Calculated properties

Compound & Space group & Case & Functional & Result \\
\hline
Zn$_3$InAlO$_6$ & R3m & - & DFT (r2SCAN) & ordinary index of refraction n$_o$ (E ⊥ c) 1.972; refractive index n$_c$ (E ∥ c) 1.950 \\
AgCuHgSnS4 & I-4 & holes & HSE06 with spin–orbit coupling & thermoelectric power (TEP) at 900 K with doping of 1e+18 per cubic centimetre 174 μV K⁻¹; thermoelectric power (TEP) at 900 K with doping of 1e+19 per cubic centimetre 522 μV K⁻¹; thermoelectric power (TEP) at 900 K with doping of 1e+20 per cubic centimetre 338 μV K⁻¹; thermoelectric power (TEP) at 900 K with doping of 1e+21 per cubic centimetre 154 μV K⁻¹ \\